First-principles data

With r²SCAN-D4//ωB97X-D3(BJ), we obtain for the gas-phase dissociative ionization e⁻ + BH(tBu)2 → BH(tBu) + tBu⁺ + 2 e⁻ (remark: not checked against measurements) a reaction threshold energy from thermochemistry at 0 K of 10.33 eV.

Calculations on the gas-phase dissociative ionization e⁻ + Y(OH)(OiPr)2 → Y(OiPr)2⁺ + OH + 2 e⁻ with PBE0-D3(BJ)//ωB97X-D3(BJ) (remark: not checked against measurements) yield a reaction threshold energy from thermochemistry at 0 K of 10.37 eV.

Calculations on the gas-phase dissociative ionization e⁻ + Ti(SiH3)(NMe2)3 → Ti(NMe2)3⁺ + SiH3 + 2 e⁻ with PBE0-D3(BJ)//ωB97X-D3(BJ) (remark: not checked against measurements) yield a reaction threshold energy from thermochemistry at 0 K of 8.02 eV.

With PBE0-D3(BJ)//ωB97X-D3(BJ), we obtain for the gas-phase dissociative ionization e⁻ + Pd(MeCp)(allyl) → Pd(MeCp) + allyl⁺ + 2 e⁻ (remark: not checked against measurements) a reaction threshold energy from thermochemistry at 0 K of 11.14 eV.